{"compound": "Li₆SrON₂", "space_group": "P3̄m1, no. 164", "method": "r2SCAN meta-GGA", "E_f [eV per atom]": -0.90}